Calculated properties

1. Sn3NO4F3 [R3], at 10 GPa: PBEsol (remark: without LO-TO splitting) highest optical phonon frequency at Γ 1345 cm-1
2. BePbZn₂S₄ [I-42m], in the unit cell of BeHgZn₂S₄: r2SCAN (remark: without LO-TO splitting) highest optical phonon frequency at Γ 575 cm-1
3. Ti₂HfC₃ [Immm]: PBEsol (remark: without LO-TO splitting) highest optical phonon frequency at Γ 680 cm-1
4. FeIn [P4/mmm]: PBEsol (remark: without LO-TO splitting) highest optical phonon frequency at Γ 215 cm-1
5. InAl₃N₃As [Pm], pressure: 4 GPa: PET-OMAD-S (machine-learned potential) (remark: without LO-TO splitting) highest optical phonon frequency at Γ 735 cm-1
6. Ag₂PtF₆ [R-3], +0.75% [1-100]/[0001] shear strain: r2SCAN (remark: without LO-TO splitting) highest optical phonon frequency at Γ 573 cm-1
7. AgBSe₂ [Cc]: r2SCAN (remark: without LO-TO splitting) highest optical phonon frequency at Γ 803 cm-1
8. NbVB₈ [C2/m], pressure: 12 GPa: HSE06 (remark: without LO-TO splitting) highest optical phonon frequency at Γ 955 cm-1
9. CsLiTe [P4/nmm]: PET-OMAD-S (machine-learned potential) (remark: without LO-TO splitting) highest optical phonon frequency at Γ 303 cm-1
10. L12 CrPt₃ [Pm-3m]: PET-OMat-S (machine-learned potential) (remark: without LO-TO splitting) highest optical phonon frequency at Γ 198 cm-1
11. Cs2CaO2 [P-3m1]: WC (remark: without LO-TO splitting) highest optical phonon frequency at Γ 407 cm-1
12. Pb2STe [R-3m], at 2 GPa: rVV10 (remark: without LO-TO splitting) highest optical phonon frequency at Γ 171 cm-1